Q: What does DFT-PBEsol give for the Σ13 (431)[-111] symmetric tilt grain boundary in bcc Mo (pulled along its normal at 0 K with the lateral lattice held, 40-site bicrystal 2.7 Å across at its narrowest with boundaries 13 Å apart, 450 eV cutoff) (remark: not checked against measurements; usually a few % past an instability)?
A: The ideal strength in tension, taken as the highest normal stress is 31.1 GPa.

Q: What does rev-vdW-DF2 give for the band of the N-H stretch of NH bonded to Hf and Si (one mode per cell) at the reacting site after the step N-H* + Hf(NMe2)4 → N-Hf(NMe2)3* + HNMe2 on amorphous Si3N4 with 4.3 NH2 and 4.3 NH per nm² (1.2 nm² cell) (remark: such values missed their lab check in r2SCAN+rVV10; one small patch, and a learned potential made the glass; the product may have lower forms)?
A: The vibrational frequency in the harmonic approximation is 3361 cm-1.

Q: What does harmonic transition-state theory on optB88-vdW//rev-vdW-DF2 give for the elementary step Si3H8* → SiH3SiH2SiH2* + H* on the Si termination of NbSi2(10-12) at 16.3 nm⁻² F precoverage (1.53 nm² cell) (remark: the same calculation in rev-vdW-DF2 missed its lab check on clean surfaces' barriers; the surface itself rearranges; the layer rearranges into a lower form than its reference; it may split as it lands; the layer has a lower arrangement that the search missed; the barrier may be far too high, as the path may not begin at the reactant's lowest pose; counts from the reactant's rearranged layer; the top may be too high, as its layer is in a higher form than the reactant's; may include a further rebuilding of the surface)?
A: The log10 of the rate constant of the forward reaction in s⁻¹ at 200 °C is -9.9, the log10 of the rate constant of the forward reaction in s⁻¹ at 300 °C is -5.9 and the log10 of the rate constant of the forward reaction in s⁻¹ at 400 °C is -3.1.

Q: What does B3LYP-D4/C-PCM give for the second TS in the aqueous Si-O bond-breaking reaction between H3PO4 and the SiF3-OSi(OH)3 cluster model of SiO2 (2 further explicit waters, etchant at 1 mol/L, associative path; at this point: Si-O forms)?
A: The distance between the central Si and the leaving O is 1.687 Å, the modulus of the imaginary frequency ωi is 58 cm-1, the incipient Si–O bond length is 2.714 Å and the angle of the bond being formed to the leaving-group bond is 75 °.

Q: What does r2SCAN+rVV10 give for the band of the Ge-Cl stretch of Cl bonded to Ge (one mode per cell) at the reacting site before the step Cl* + H* → HCl(g) (at two top atoms that face each other across a trough (Ge-Cl and Ge-H)) on otherwise H-passivated (110) surface of Si (1.3 nm² cell)?
A: The vibrational frequency in the harmonic approximation is 370 cm-1 and the harmonic frequency with H replaced by D is 370 cm-1.

Task: estimate the HSE06 ΔSCF on r2SCAN+rVV10 geometries result for a Ti atom (in C6H18N3Ti; bonded to 3 N, and to P of the surface) of the adsorbed product of the step Ti(NMe2)4 → Ti(NMe2)3* + NMe2* on bare (110) face of InP (coverage 0.68 per nm²) (remark: its lab check passed, but had no case like this; its calibration, in a metal, may not carry over; the product may have lower forms; less sure, as electrons probably drifted into a level that the hole pulls down; less sure for a transition metal in a compound).
Answer: EB(Ti 2p3/2) (adsorbate-free surface E_vac = 0, calibrated to one experimental line) 460.80 eV

Task: estimate the rev-vdW-DF2//r2SCAN+rVV10 result for the removal of one surface atom as AuF3(g) on F-adsorbed Au(100) (θ = 5.9 F/nm², initially adsorbate-free surface) (1.34 nm² cell) (remark: not checked against measurements; an upper bound).
Answer: E_removal (easiest site found, any ligands from the surface) 3.60 eV

Task: estimate the PBEsol ΔSCF on r2SCAN+rVV10 geometries result for a C atom (in CH3; bonded to 3 H, and to 2 Rh of the surface) of the adsorbed product of the step AlMe3 → AlMe2* + Me* on bare Rh(111) (coverage 1.01 per nm²) (remark: not checked against measurements; the product may have lower forms).
Answer: vacuum-referenced C 1s BE shift (adsorbate-free substrate's work function added) from the vapor-phase AlMe3 value for C with bonds to 3 H and Al -0.31 eV

Q: What does hybrid DFT (HSE06) give for a W–O defect pair (W_Hf–O_i) in ordered Hf0.5Zr0.5O2 (space group Pc) (polar orthorhombic phase, Hf and Zr in alternate (001) planes, charge -1, spin 1/2, about C1 symmetry, nucleus: W with 7 O at 1.85 to 2.24 Å, part of the defect and with the most spin) (remark: transition-metal guests' couplings missed their lab check; much of the isotropic part may be the PAW potential's error; the PAW potential made test molecules' isotropic parts too large; the orbital term is left out, and may be large; the isotropic part lacks core polarization; in a test radical the isotropic part was over 25% off the all-electron value)?
A: The ¹⁸³W hyperfine tensor principal value of smallest magnitude is -125 MHz, the ¹⁸³W hyperfine tensor principal value of intermediate magnitude is -145 MHz and the largest-magnitude principal value of the ¹⁸³W hyperfine tensor is -238 MHz.

Task: estimate the LC-ωPBE-D3(BJ)/SMD//B3LYP-D4 with no outer waters result for the aqueous conversion of [Y(C2H4NO2)2(H2O)4]⁺ (dodecahedral, singlet, ligand bound by 2 amine N and 2 carboxyl O) to [Y(C2H4NO2)2(H2O)5]⁺ (capped square antiprismatic, singlet, ligand bound by 2 amine N and 2 carboxyl O) (balanced by liquid water; ligand, in any protonation state: glycinate) (remark: not checked against measurements).
Answer: standard ΔG at 25 °C 25.5 kJ mol⁻¹

Q: What does PBE0-D3(BJ) on r2SCAN+rVV10 geometries give for the reaction Si-O + HCl → Si-Cl + H-O of one molecule with one Si-O bond in amorphous Hf2Si2O5N2 (at one 1.6 Å bond picked for a low transition state and for a low product, with the attacked Si bonded to 3 O and 1 N, and the leaving O to 1 Si and 1 Hf at an angle of 137° to the bond) (remark: a learned potential made the glass; the attacked bond doesn't fully break)?
A: The computed Eg(Γ) of the product cell is 4.95 eV.

Q: What does r2SCAN+rVV10 give for a single Re adatom on the Cu(111) surface?
A: The shortest adatom–Cu bond length at the global-minimum site is 2.47 Å, the height above the topmost atom of the clean surface at the most stable adsorption site is 1.94 Å, the Bader charge in the most favourable adsorption site is 0.16 e, the abs(ms) of the adatom from Hirshfeld partitioning, lowest-energy adsorption site is 4.05 μB and the energy in the hcp hollow less that in the fcc hollow is 0.009 eV.